the CaZnSn (10-13) surface (P6<sub>3</sub>/mmc, #194) was studied in r2SCAN, where its specific surface energy equals 0.8 J/m^2.

the GeAsTe<sub>2</sub> (113) surface (P4/mmm, #123) was studied in r2SCAN, where its adsorption energy of the undissociated H<sub>2</sub>O molecule with the r²SCAN meta-GGA equals -0.35 eV.

Within band alignment (HSE06, as a correction to r²SCAN+rVV10), the Li<sub>2</sub>NbOF<sub>5</sub> (010) surface (Cm, #8) (atoms: as cut, against: InP) is found to have a barrier height for electron injection from InP (HSE06) of 1.72 eV, a HSE06 VBO for holes coming from InP of 2.95 eV and a lowest carrier injection barrier from InP calculated with the HSE06 hybrid functional of 1.72 eV.

A Ca substitutional on Y in YAM (Y<sub>4</sub>Al<sub>2</sub>O<sub>9</sub>) was studied in the study of a defect (r²SCAN, against HSE06's band edges, with one trapped carrier's self-interaction removed), where its mid-gap defect formation energy in the most favourable chemical-potential limit equals -0.32 eV.

the AcAlO<sub>3</sub> (211) surface (Pm-3m, #221) was studied in r2SCAN, where its ionization potential (IP) equals 6.2 eV.

Within r²SCAN+rVV10, Hg<sub>2</sub>CdSe<sub>3</sub> (Imm2, #44) is found to have a net magnetic moment μ of 0.0 μB/atom.

Within HSE06, Ca2P2Se6 (P21/c) is found to have a valence band complexity factor N<sub>v</sub>*K* from HSE06 of 2.6, a smallest principal hole effective mass (HSE06) of 1.07 m0, a largest principal hole effective mass (HSE06) of 3.35 m0, a minimum vertical separation between the two highest valence bands near the VBM (HSE06) of 0.05 eV, an assured hole complexity factor calculated with the HSE06 hybrid functional of 2.2 and an assured hole density-of-states effective mass (HSE06) of 2.76 m0.

the SrMg<sub>4</sub>Ag (150) surface (Cmcm, #63) was studied in r2SCAN, where its adsorption energy of the undissociated H<sub>2</sub> molecule with the r²SCAN meta-GGA equals -0.07 eV.

Within r²SCAN, from the Fermi surface, Er2OsAl3 (P63/mmc) is found to have an average Drude plasma frequency of 2.57 eV.

Hf<sub>4</sub>Bi<sub>3</sub>Te (Pmmn, #59) was studied in r²SCAN+rVV10, where its shear modulus of elasticity equals 31 GPa and its E equals 76 GPa.

Within r2SCAN, Rb<sub>2</sub>WO<sub>4</sub> (C2/m, #12) is found to have an electron polaron level depth (E<sub>CBM</sub> − ε<sub>pol</sub>) of 2.32 eV and a self-trapping energy of the electron polaron of 0.80 eV.

the BiSb<sub>3</sub>S<sub>6</sub> (10-2) surface (P2<sub>1</sub>/m, #11) was studied in r²SCAN+rVV10 (remark: about 0.5 eV less on a face of like energy), where its ionisation potential from a semi-local functional equals 5.33 eV and its semilocal EA equals 4.45 eV.